Simulation summary

## Cu3 Ge1 Y1 in P4mm, No. 99
HSE06 results
lowest optical phonon at the zone centre (negative if imaginary): 71.98 cm⁻¹

## ordered Na1.5Li0.5O in P-4m2, No. 115
PBEsol results
formation energy: -1.32 eV per atom

## Ag1 Ti4 in I4/mmm, No. 139, +4.5% shear strain between [100] and [001]
PET-OMat-S (machine-learned potential) results
energy relative to the unstrained cell: 6.887 meV/atom
shear stress: 2.865 GPa

## SnGeO2 in P4/nmm
rVV10 results
lowest optical phonon at the zone centre (negative if imaginary): -46.85 cm⁻¹

## cubic zinc telluride, +3% shear strain between [001] and [110]
DD-RSH-CAM results
calculated band gap: 2.30 eV
experiment: unstrained ZnTe (cubic, F-43m): band gap 2.26 eV (300 K)

## Ag1 In1 La1 Sr1 in F-43m, No. 216
BEEF-vdW results
density of states within about 0.2 eV of the Fermi level: 0.814 states/eV per atom
mean Fermi velocity: 3.691 10⁵ m/s

## ordered Sn0.5Ge0.5S0.25Te0.75 in R3m, No. 160, +1.5% biaxial strain in the (0001) plane
PBEsol results
volume: 27.1 Å³ per atom

## Cd1 Mg2 Se4 Te2 Zn3 in Cm, No. 8
PBEsol results
volume: 26.5 Å³ per atom